Simulation summary

crystal & space group & case & functional & density of states within about 0.2 eV of the Fermi energy [states/eV per atom] & ⟨v_F⟩ [10⁵ m/s] \\
\hline
Mn & Fm-3m & at 10 GPa & HSE06 & 0.510 & 8.791 \\